PET-MAD-S 1.6 (machine-learned potential) predicts that Nb₅Ti (Cmmm) has a V/N of 18.0 Å3/atom.